Calculated properties

Formula; Space group; Case; Theory; Remark; Result
α-MoSi2; I4/mmm; S on Si's site; DFT-PBEsol; not checked against measurements; "hydrostatic strain-induced shift in formation energy at ΔV/V = -1.5% 9 meV; hydrostatic strain-induced shift in formation energy at ΔV/V = +1.5% -12 meV; strain-induced change in formation energy, (001) biaxial strain of -2% 66 meV; strain-induced change in formation energy, (001) biaxial strain of +2% -101 meV; change in defect formation energy at -1% strain under uniaxial stress along [100] 9 meV; change in defect formation energy at +1% strain under uniaxial stress along [100] -21 meV"
amorphous InGaZnO4 (cooled at 270 K/ps); -; O atom (bonded to 2 In and 1 Zn at 1.92 to 2.20 Å), defect-free, quenched sample 1; r2SCAN with semicore states; "such values missed their lab check; a learned potential made the glass"; C_Q (e²qQ/h) of ¹⁷O 3.86 MHz
reaction Ru(EtCp)(dmpd)* → Ru(dmpd)* + (EtCp)* on Ru(0001) precovered with 10.1 H per nm²; -; 1.59 nm² cell, dmpd: 2,4-dimethylpentadienyl; harmonic transition-state theory on rev-vdW-DF2; "this method missed its lab check on clean surfaces' barriers; the layer rearranges into a higher form than its reference, and a lower one may exist; the search may have missed a lower arrangement of the layer; any barrier to entering the layer is left out; DFT didn't follow the whole path; the saddle is mainly another motion than the bond's breaking; may be too fast, as any rise to the separated fragments isn't counted"; log10 of the reactive sticking probability at 300 °C, assuming no blocking by the layer -6.2
polar o-Hf0.5Zr0.5O2 with 12.5% of the cations replaced by Ce; -; (111) film at +2% biaxial strain, one quasi-random Hf14Zr14Ce4O64 cell, single domain, axis 1 the long one and 3 along the polarization as counted from fluorite; DFT-PBEsol; not checked against measurements; d33,f along the film normal -0.99 pm/V
gas-phase dissociative ionization e⁻ + SeH(OiPr) → Se(OiPr)⁺ + H + 2 e⁻; -; -; CCSD(T)//ωB97X-D3(BJ); not checked against measurements; thermochemical onset at 0 K 11.36 eV
dissociation of AlH(hfac)* into AlH* and hfac* on Ir(111); -; hfac: hexafluoroacetylacetonate; rev-vdW-DF2; -; "dTS(Al-O), breaking bond 2.76 Å; absolute value of the transition-state imaginary frequency, frozen slab 96 cm^-1; net adsorbate charge at the transition state from Bader analysis 0.27 e; ΔZPE‡ (forward) -0.04 eV"
(2×1)-reconstructed Si(100) surface with each dimer atom capped by one H; -; "surface Si atom (bonded to H and 2 Si, and to C of the adsorbate; 0.1 Å above the adsorbate-free surface's top heavy atom) beside reacted acetic acid (inserted into a surface Si-Si bond), coverage 0.85 per nm²"; PBEsol ΔSCF on r2SCAN+rVV10 geometries; other products may be lower; "silicon 2p3/2 ionisation energy referred to the adsorbate-free surface's vacuum level after calibration against a single measured line 104.37 eV; ΔBE(Si 2p3/2) vs. the substrate peak 0.38 eV"
amorphous SiO2 with 2.1 OSiMe3 and 2.1 OH per nm²; -; recoil ejection of H from the surface, kick along the outward normal to the H atom, which has 1 H-C bond to the surface and is outermost, 1.45 nm² cell at 0 K; PBEsol on r2SCAN geometries; "not checked against measurements; a learned potential made the glass"; vertical dissociation energy for removing a neutral hydrogen atom at fixed geometry 5.07 eV